r²SCAN run on strontium hexaaluminate [P63mc, hexagonal] finished: stiffness matrix element C11 = 439 GPa, stiffness matrix element C12 = 164 GPa, stiffness matrix element C13 = 98.0 GPa, stiffness matrix element C33 = 309 GPa, stiffness matrix element C44 = 112 GPa
r²SCAN run on TiYSbO6 [P312, trigonal], at a temperature of 300 K finished: cutoff frequency for 50% of the phonon heat transport = 72 1/cm, cutoff frequency for 90% of the phonon heat transport = 183 1/cm
r²SCAN run on PdNi6Ca3B2 [R-3m, rhombohedral] finished: ω_p (E ∥ a) = 2.1 eV, plasma frequency ω_p along c = 3.3 eV
PBEsol+SOC run on CaCoIrSi2 [I-4m2] finished: unscreened plasma frequency = 4.1 eV, root-mean-square Fermi velocity = 0.55 ×10⁶ m/s, Allen–Dynes logarithmically averaged phonon energy = 24 meV, ħω̄_2 = 30 meV, EPC constant λ × second moment of the phonon energy ⟨ω²⟩ = 180 meV², phonon energy at 50% of the integrated e-ph coupling strength λ = 24 meV
r2SCAN+U+rVV10 run on RhCrBr6 [C2, monoclinic], at a temperature of 600 K finished: median group velocity of heat-carrying phonons along the direction of lowest thermal conductivity = 1.1 km/s, median τ of heat-carrying phonons along the direction of lowest κ = 13 ps
r2SCAN+SOC run on Bi2Ba3O6 [I4/mmm, tetragonal], electrons (remark: The undoped crystal's own electrons and holes change the coefficient by 10 μV/K or more up to 10¹⁸ per cm³ at 600 K and up to 10¹⁹ at 900 K, and the second set's often at heavier doping and lower temperature too. Those values, of which some even have their sign reversed, hang on the gap, and on giving electrons and holes the same relaxation time. r2SCAN usually makes a gap too narrow. HSE06 gives these bands a gap of 1.01 eV) finished: Seebeck coefficient S at T = 600 K and doping concentration 1e+18 cm⁻³ = -546 uV/K, Seebeck coefficient S at T = 600 K and doping concentration 1e+19 cm⁻³ = -473 uV/K, Seebeck coefficient S at T = 600 K and doping concentration 1e+20 cm⁻³ = -276 uV/K, Seebeck coefficient S at T = 600 K and doping concentration 1e+21 cm⁻³ = -82 uV/K
r²SCAN run on LaCuO3 [Ama2] finished: phonon contribution to the Helmholtz free energy (T = 50 K) = 61 meV/atom, phonon contribution to the Helmholtz free energy (T = 100 K) = 59 meV/atom, phonon contribution to the Helmholtz free energy (T = 200 K) = 50 meV/atom, phonon contribution to the Helmholtz free energy (T = 298 K) = 32 meV/atom, phonon contribution to the Helmholtz free energy (T = 600 K) = -60 meV/atom, phonon contribution to the Helmholtz free energy (T = 1000 K) = -237 meV/atom
HSE06+SOC run on SnCs2As2 [Ibam, orthorhombic], holes finished: Seebeck coefficient S at T = 300 K and doping concentration 1e+18 cm⁻³ = 499 uV/K, Seebeck coefficient S at T = 300 K and doping concentration 1e+19 cm⁻³ = 304 uV/K, Seebeck coefficient S at T = 300 K and doping concentration 1e+20 cm⁻³ = 131 uV/K, Seebeck coefficient S at T = 300 K and doping concentration 1e+21 cm⁻³ = 64 uV/K